Simulation summary

We ran r2SCAN+rVV10 on an MFM capacitor at V = 0 (film: Pca21 Hf$_{0.5}$Zr$_{0.5}$O$_2$ (001), both electrodes: IrO$_2$ (100) with O termination) (8 cation planes thick, ordered alloy, rutile IrO2 strained to fit the film, abrupt single-domain model, polarization counted from cubic fluorite, with 1/2 O removed and 1/2 F added for each outermost cation at its top interface, polarized toward the top interface, at the interface that the polarization points away from) (remark: not checked against measurements; an electrode reconstructed; the film became distorted at an interface; the film reconstructed here) and found that its areal density of contacts from the film's O to the electrode's Ir is 7.6 per nm², its shortest length of contacts from the film's O to the electrode's Ir is 1.87 Å, its mean length of contacts from the film's O to the electrode's Ir is 1.95 Å, its areal density of contacts from the film's Zr to the electrode's O is 5.0 per nm², its shortest length of contacts from the film's Zr to the electrode's O is 2.14 Å and its mean length of contacts from the film's Zr to the electrode's O is 2.36 Å.